| formula | symmetry | system | functional | remark | result |
|---|---|---|---|---|---|
| gas-phase abstraction SiH(N(CH3)2)3 + CH3 → Si(N(CH3)2)3 + CH4 | - | - | ωB97M-V//ωB97X-D3(BJ) | - | reaction enthalpy ΔHr (298 K) -37.8 kJ/mol; Gibbs free energy change for the reaction at 100 °C and 1 bar -41.6 kJ/mol; Gibbs free energy change for the reaction at 200 °C and 1 bar -42.1 kJ/mol; Gibbs free energy change for the reaction at 300 °C and 1 bar -42.3 kJ/mol; Gibbs free energy change for the reaction at 400 °C and 1 bar -42.2 kJ/mol |
| zinc-blende SiGe | F-43m, #216 | B_Ge–Sb_Si pair, an ordered alloy, charge 0, atom: B with 3 Si at 2.08 Å and 1 Sb at 2.33 Å, part of the defect | HSE06 ΔSCF on r2SCAN geometries | such values missed their lab check, which had only other elements; one k-point can split like atoms by about 0.3 eV | B 1s core-level shift with respect to B_Ge in the -1 charge state 0.65 eV |
| reaction IrCp(CO)2* → Ir(cyclo[CCHCHCHCH])(CO)2* + H* on Ir(211) precovered with 7.7 NH per nm² | - | 1.82 nm² surface supercell | optB88-vdW//rev-vdW-DF2 | the same calculation in rev-vdW-DF2 missed its lab check on clean surfaces' barriers | Ea from the adsorbed reactant 0.88 eV; transition-state energy referenced to the vapour-phase reactant -1.86 eV; transition-state energy relative to that on the clean surface, both referenced to the gas phase 2.17 eV |
| F-43m InSb host with magnesium incorporated at 1.56% of the indium lattice positions (2.3×10²⁰ cm⁻³) | - | neutral dopant in a periodic supercell, lattice parameters fixed at undoped r2SCAN+rVV10 values, -43m site symmetry | DFT (r2SCAN) | not checked against measurements | average bond length around Mg 2.778 Å; off-site displacement of the magnesium atom 0.00 Å; average nearest-neighbor distance of the replaced atom in the undoped crystal 2.824 Å |
| single Cu-for-Al substitution in the terminating Al plane of NiAl(100) | - | - | BEEF-vdW on rescaled rev-vdW-DF2 geometries | the same calculation in rev-vdW-DF2 missed its lab check on pure metals; the clean slab may be magnetic | formation energy of substitutional Cu on the Al site (referenced to the elemental solids) 0.14 eV |
| oxygen vacancy (V_O) in amorphous indium magnesium oxide with In:Mg = 5:1 | - | site-averaged | HSE06 + transition-state theory with r2SCAN prefactors | a learned potential made the glass; not checked against measurements | log10(k/s⁻¹) for the lowest-barrier vacancy jump at 100 °C, q = +2 4.7; log10(k/s⁻¹) for the lowest-barrier vacancy jump at 250 °C, q = +2 7.1; log10(k/s⁻¹) for the lowest-barrier vacancy jump at 400 °C, q = +2 8.4 |
| bilayer of WSiGeN4 (N-Si-N-W-N-Ge-N from the bottom) in AbBcBbA CbBaBbC stacking | - | stacking notation starts at the bottom, capitals mark anions | r2SCAN+rVV10 | not checked against measurements | valence-band maximum (VBM) at Γ vs. vacuum above the slab -5.554 eV; layer 1 contribution to the VBM (layers counted from the bottom) 2 %; layer 2 contribution to the VBM (layers counted from the bottom) 98 %; CB edge position (K point) vs. top vacuum level -4.230 eV; layer-projected weight of the conduction band minimum (CBM) on layer 1 from the bottom 100 %; layer-projected weight of the conduction band minimum (CBM) on layer 2 from the bottom 0.00 % |
| reaction HfCpCl3* → HfCpCl2* + Cl* on Hf/N-terminated HfN(100) | - | - | rev-vdW-DF2 | - | Hf-Cl bond length in the transition state (breaking bond) 3.34 Å; imaginary frequency of the transition state (magnitude, rigid slab) 67 cm⁻¹; net Bader charge of the adsorbate at the transition state -1.06 e; ΔZPE‡ (forward) -0.02 eV |
| otherwise H-covered diamond(001)-2×1 | - | reaction H(g) + CH3* → CH4(g) (abstraction by a radical) at a surface C atom, a neighbouring C bears H, 1.01 nm² cell | HSE06-D3(BJ)//r2SCAN+rVV10 | not checked against measurements | ΔE_ads before reaction (negative if bound) 0.00 eV; energy change on going from the separated reactants to the separated products -0.72 eV; E(adsorbed products) − E(separated reactants), before desorption -0.85 eV; E_des (product) 0.13 eV |
| Al8SbAs7 | F-43m, #216 | point defect H_As, ordered alloy, site 24g, 4 × Al at ⟨d⟩ = 2.47 Å, μi = μi(elemental) for every species | rev-vdW-DF2 with HSE06 band edges | not checked against measurements | formation energy ΔEf with the Fermi level at the center of the bandgap 2.78 eV; favored charge state for the Fermi level at the gap center 0.00 e |
| Mn at the Σ17 (530)[001] symmetric tilt grain boundary in bcc Mo | - | substituting for Mo, 1.15 solute atoms per nm² | DFT (r2SCAN) | the functionals differ on the solute's moment | μ(Mn solute) 2.94 μB |
| monoclinic HfO2 | - | C_O–Li_i pair, charge 0, spin 1/2, on the O site with 4 Hf at a mean 2.20 Å, about C1 symmetry, nucleus: O with 3 Hf at 2.07 to 2.17 Å and 1 Li at 2.08 Å, 2.79 Å from the atom with the most spin | PBEsol on HSE06 geometries | - | isotropic part of the ¹⁷O hyperfine tensor -6.81 MHz; ¹⁷O dipolar hyperfine coupling T (A∥ = a_iso + 2T) -3.60 MHz; ¹⁷O nuclear quadrupole coupling e²Qq/h 1.06 MHz; integrated spin magnetization in the atom's Voronoi volume 0.024 electrons |
| non-crystalline In-Ga oxide of metal composition In:Ga = 1:5 | - | O atom (bonded to 2 In and 1 Ga at 1.81 to 2.17 Å), undefected host, quenched structure no. 4 | HSE06 on r2SCAN geometries | such values missed their lab check; a learned potential made the glass | nuclear quadrupole coupling constant C_Q of ¹⁷O 5.21 MHz |
| adsorbed HCOO on Ru(0001) with preadsorbed C2H5 at 4.9 per nm² | - | 1.02 nm² surface supercell | rev-vdW-DF2 | the layer has a lower arrangement that the search missed; the search may have missed a lower arrangement of the layer | net charge of the adsorbed species by Bader analysis -0.66 e; Δφ on adsorption -0.09 eV; ω_max of the adsorbate (harmonic) 2900 cm⁻¹ |
| (2×1)-reconstructed Si(100) surface with each dimer atom capped by a single H | - | etch step F2(g) → F (on a further Si and a further Si) + F (on the site's neighbour Si), with the surface's Si-Si parted (the first reaction of F2 near the Si-Si dimer bond of (*Si)2(*SiH)SiH; biaxially strained by -2%), 1.14 nm² supercell | r2SCAN+rVV10 | - | vibrational zero-point correction to the product energy with respect to the infinitely separated reactants 0.05 eV |
| non-crystalline In-Ga oxide of metal composition In:Ga = 1:2 | - | Ga atom (bonded to 5 O; 3.50 Å from the defect) at interstitial H (charge -1; as H on metal; nearest metals Ga at 1.8 Å, In at 2.1 Å, In at 2.4 Å, In at 3.3 Å and Ga at 3.5 Å) | DFT (r2SCAN) | such values missed their lab check; a learned potential made the glass; usually not the lowest form at this charge; includes a lasting rearrangement of the glass | quadrupole interaction constant C_Q of the ⁷¹Ga nucleus 14.8 MHz; η (EFG) 0.33 |
| hydroxylated α-Al2O3(0001), with 5.1 terminal OH and 5.1 bridging OH per nm² | - | surface Al atom (bonded to 5 O; 1.6 Å below the adsorbate-free surface's top heavy atom) beside reacted BCl3 (split into BCl2 (on O) and Cl (on Al)), coverage 0.73 per nm² | HSE06 ΔSCF on r2SCAN+rVV10 geometries | its lab check passed, but had no case like this; its calibration, in a metal, may not carry over; other products may be lower | binding energy Eb of the aluminum 2p3/2 level with respect to the vacuum level of the surface without adsorbates (calibrated to one measured line) 80.34 eV |
| 2D SnSiS2 (SnS prototype), top Si+S, bottom Sn+S | - | polar input structure, geometry optimized | PBEsol with spin-orbit coupling | not checked against measurements; another form is lower than the polar one | VBM w.r.t. upper vacuum, at 0.78 ΓX from Γ -5.345 eV; CB edge position (0.91 of the way from the zone centre to Y) vs. top vacuum level -4.621 eV |
| acid ionization [Cr(C2H5O7P2)(H2O)4](aq) ⇌ H⁺(aq) + [Cr(C2H5O7P2)(OH)(H2O)3]⁻(aq) | - | ligand, in any protonation state: 1-hydroxyethane-1,1-diphosphonate | ωB97M-V/C-PCM//B3LYP-D4 with no outer waters and a literature proton hydration energy | the same calculation in ωB97M-V/SMD missed its lab check | acid ionization constant (pK_a) at 25 °C 3.0 |
| pristine p(2×2)-reconstructed Ge(100) with buckled dimers | - | N atom (in C6H18N3Zr; bonded to 2 C and Zr, and to Ge of the surface) of the adsorbed product of the step Zr(NMe2)4 → Zr(NMe2)3* + NMe2*, at a coverage of 0.78/nm² | r2SCAN ΔSCF on r2SCAN+rVV10 geometries | its lab check passed, but had no case like this; the product may have lower forms | binding energy Eb of the nitrogen 1s level with respect to the vacuum level of the surface without adsorbates (calibrated to one measured line) 403.96 eV |
| amorphous HfO2 on amorphous In3GaZn2O8 | - | O atom (bonded to 2 Hf at 1.94 to 1.97 Å with an angle of 118°; 2.9 Å from the defect's centre; 6.2 Å into the amorphous HfO2 from the interface) at an O vacancy (charge 0; 5.5 Å into the amorphous HfO2 from the interface) in a stack | r2SCAN ΔSCF on HSE06 geometries | atoms' shifts narrowly missed their lab check; one small model of the interface | defect-induced shift in the O 1s binding energy of the same atom 0.03 eV |
| O-vacancy defect near the interface between GeO2 and Ge(001) | - | 1.9 Å into the amorphous GeO2 from interface 1, total charge 0, reaction: Ge-Ge + H2O → Ge-OH + H-Ge | r2SCAN+rVV10 | one path at one site in one model; may include a change elsewhere in the stack; the products have a lower arrangement; not checked against measurements | reverse barrier 0.98 eV; EFS − EIS 0.66 eV |
| short-circuited WN/wz-Al0.86Sc0.14N/WN heterostructure (N-terminated electrodes, all layers (0001)-oriented) | - | abrupt-interface single-domain slab with 8 cation planes, minority cations forming ordered zigzag chains, film lattice imposed in plane on NiAs-type WN | LDA on r2SCAN+rVV10 geometries | the same calculation in r2SCAN+rVV10 missed its lab check; an electrode reconstructed; includes any change in the interface's bonding | switching-induced shift of the electron injection barrier (P away from minus toward the electrode) -0.28 eV |
| non-crystalline In-Ga oxide of metal composition In:Ga = 1:1 | - | O atom (bonded to 3 In at 2.15 Å), undefected host, quenched structure no. 6 | HSE06 on r2SCAN geometries | such values missed their lab check; a learned potential made the glass | nuclear quadrupole coupling constant C_Q of ¹⁷O 2.90 MHz |